## GaInAsSb (space group R3m), Ge substitutional on Sb (Ge_Sb), 1 in 7
PBE results
lattice parameter along the a axis: 4.335 Å
c lattice constant: 21.73 Å
avg. dopant–NN distance (4 neighbors): 2.582 Å
volumetric strain based on volume per atom: -1.942 %

## TlCsClI (space group P4mm), (110) surface plane, 10.2 Å film
HSE06@PBE results
calculated direct gap Eg,dir: 3.414 eV

## AlScY2N4 (space group R3m), (11-20) surface plane, 4.9 Å film
LDA results
calculated direct gap Eg,dir: 0.299 eV

## HfGeTe4 (space group Cmc2_1), (110) surface plane, 3.8 Å film
r2SCAN results
remark: doubtful: it includes the strain energy of another functional's geometry
surface energy σ: 0.34 J/m²